Q: What does ωB97M-V/SMD//B3LYP-D4 with no outer waters give for the aqueous [Y(HO2)3(H2O)3] complex (roughly capped square antiprismatic, singlet, ligand bound by 3 O and 3 OH, protonated at coordinated O ×3; ligand, in any protonation state: peroxide)?
A: The lowest Wiberg bond order from Y to the ligand's O is 0.44, the highest Wiberg bond order from Y to the ligand's O is 0.46, the lowest Wiberg bond order from Y to the ligand's OH is 0.22, the highest Wiberg bond order from Y to the ligand's OH is 0.24, the Y–Ow Wiberg bond index (min) is 0.27 and the WBI_max(Y–OH₂) is 0.29.